1. BiGeLaO6 (#149), temperature: 300: Boltzmann equation in PET-MAD, on a structure that the potential relaxed and DFT didn't share of the lattice thermal conductivity that is tunnelling between modes at 300 K by the Boltzmann equation in a learned potential 3.00 %, share of the heat-carrying phonons' scattering that is by four-phonon collisions at 300 K by the Boltzmann equation in a learned potential 7.0 %, free path beyond which half of the heat is carried at 300 K by the Boltzmann equation in a learned potential 28.1 nm, lattice thermal conductivity along a at 300 K by the Boltzmann equation in a learned potential 6.78 W/(m K), lattice thermal conductivity along b at 300 K by the Boltzmann equation in a learned potential 6.78 W/(m K), lattice thermal conductivity along c at 300 K by the Boltzmann equation in a learned potential 5.72 W/(m K)
2. Cs2KO8Rb3Ta2 (#146): r²SCAN shear modulus 8 GPa, Young's modulus 21 GPa
3. Nb3Tc2Ru2Zn2 (I4/mmm): PBEsol volume 14.9 Å³ per atom
4. (100) O8SnTi3 surface (#10): r²SCAN surface energy 0.62 J/m²
5. Mn6Sb2S9 (P-31m): r2SCAN+rVV10 net moment 0.00 μB per atom
6. Bi6O12Te (#148), temperature: 900, bands: hse06, carriers: electrons, doping: 19: AMSET without the carriers' screening of phonons (r2SCAN's bands fitted to HSE06's, with spin-orbit coupling) mobility of electrons at 900 K by AMSET 1 cm²/(V s), mobility of electrons at 900 K by AMSET along the second-best axis 1 cm²/(V s), share of polar phonons in the pure crystal's scattering of electrons at 900 K 94 %, rate at which polar phonons scatter electrons in the pure crystal at 900 K 808.9 per ps, mobility with 10¹⁹ electrons per cm³ at 900 K by AMSET 1 cm²/(V s), conductivity with 10¹⁹ electrons per cm³ at 900 K by AMSET 2 S/cm
7. KO12Sr3Ta4 (#123): r²SCAN contrast of the reflectance between polarisations at 633 nm 3 points, mean ε2 of the transitions between bands from 800 to 2500 nm 0.3, mean absorption of a small sphere in water from 700 to 1350 nm 55.8 μm² per μm³, mean absorption of a small sphere in water from 400 to 700 nm 9.3 μm² per μm³
8. (001) Ag2AuGe2P6Si3 surface (#8): r²SCAN (remark: may be polar) surface energy 0.97 J/m²